Simulation summary

We ran PBE on InAlS3 (C2/m) and found that its calculated band gap is 0.9 eV.

When 2H-silicon carbide (P63mc) (-1.5% axial strain along [0001] at fixed cross-section) is calculated with rSCAN, the hole mass (harmonic mean over directions) is 0.586 m_e. As measured, unstrained SiC (phase not stated) has a hole mass of 1 m_e.

When ordered InSe0.5S0.5 (Pmn21) is calculated with PBE, the volume is 28 Å³/atom.

When CaF2-type PtGa2 (in the unit cell of PtAl2) is calculated with r2SCAN+SOC, the density of states within about 0.2 eV of the Fermi level is 0.348 states/eV per atom and the mean Fermi velocity is 10.99 10⁵ m/s.